DFT results

r2SCAN+D3(BJ) predicts that cubic Ba<sub>2</sub>CdH<sub>6</sub> in Fm-3m, No. 225 has a hole eff. mass (directional harmonic avg.) of 0.382 m0.

HLE17 predicts that trigonal Ca<sub>2</sub>MgS<sub>3</sub> in P-3m1, No. 164 has a hole eff. mass (directional harmonic avg.) of 0.668 m0.

r2SCAN+rVV10+SOC gives rhombohedral ordered Mg<sub>0.2</sub>Cd<sub>0.8</sub>S<sub>0.2</sub>Se<sub>0.8</sub> in R3m, No. 160 a hole eff. mass (directional harmonic avg.) of 0.314 m0.

PBEsol gives Zn3MoN4 in I-42m (remark: doubtful) a hole eff. mass (directional harmonic avg.) of 0.796 m0.

r2SCAN+D3(BJ)-ATM gives LaGaOSeS in P21/m (remark: doubtful) a hole eff. mass (directional harmonic avg.) of 0.607 m0.

PBEsol gives trigonal MgZn<sub>2</sub>S<sub>2</sub>Te in P3m1, No. 156 a hole eff. mass (directional harmonic avg.) of 0.264 m0, a G<sub>Hill</sub> of 24.03 GPa, an E<sub>VRH</sub> of 63.56 GPa, a single-crystal elastic constant C11 of 99.51 GPa and a single-crystal elastic constant C12 of 43.26 GPa.

vdW-DF2 predicts that tetragonal KInH<sub>2</sub>F<sub>4</sub> in I422, No. 97 has a hole eff. mass (directional harmonic avg.) of 0.962 m0, a G<sub>Hill</sub> of 11.09 GPa, an E<sub>VRH</sub> of 29.75 GPa, a single-crystal elastic constant C11 of 46.43 GPa and a single-crystal elastic constant C12 of 26.87 GPa.

PBEsol gives trigonal AlB<sub>2</sub>P<sub>2</sub>Sb in P3m1, No. 156 (remark: doubtful: the gap is so narrow that the bands may be inverted) a hole eff. mass (directional harmonic avg.) of 0.284 m0.

GAM predicts that triclinic ordered Cs<sub>0.5</sub>K<sub>0.5</sub>SbS<sub>0.5</sub>Se<sub>1.5</sub> in P1, No. 1 (remark: doubtful) has a hole eff. mass (directional harmonic avg.) of 4.544 m0.

MGGAC gives tetragonal Ba<sub>2</sub>ZrS<sub>2</sub>Te<sub>2</sub> in I4/mmm, No. 139 a hole eff. mass (directional harmonic avg.) of 0.391 m0.

r2SCAN predicts that rhombohedral Li<sub>3</sub>PS<sub>3</sub> in R3m, No. 160 has a hole eff. mass (directional harmonic avg.) of 1.978 m0.

r2SCAN predicts that orthorhombic KNa<sub>2</sub>H<sub>2</sub>F in Amm2, No. 38 has a hole eff. mass (directional harmonic avg.) of 1.696 m0, a maximum phonon frequency at Γ (simulation cell) of 925.6 1/cm and a ΔE<sub>mix</sub> vs. I4/mmm K<sub>3</sub>H<sub>2</sub>F and I4/mmm Na<sub>3</sub>H<sub>2</sub>F of 45.38 meV atom⁻¹.